crystal; space group; case; theory; ionization energy [eV]
HfSnS3; Pnma; (001) surface; r²SCAN+rVV10; 5.69